First-principles data

the Cu-In-Al-Bi compound Cu₃InAlBi₃ (No. 2) was studied in r2SCAN+rVV10, where its density equals 8.54 g/cc, its energy relative to the most stable decomposition products equals 47 meV per atom, its E_coh per atom equals 3.36 eV atom⁻¹ and its density of states at the Fermi level equals 0.26 per eV per atom.